First-principles data

GGA-PBE run on Fe2Al3Si [Fd-3m] finished: magnetic moment = 0.00 μ_B/atom
GW (G0W0@LDA) run on CsCl-type CsI, at 1.5 GPa finished: calculated band gap E_g = 5.85 eV; vs experiment: CsI (CsCl type, Pm-3m) at ambient pressure: band gap 6.1 eV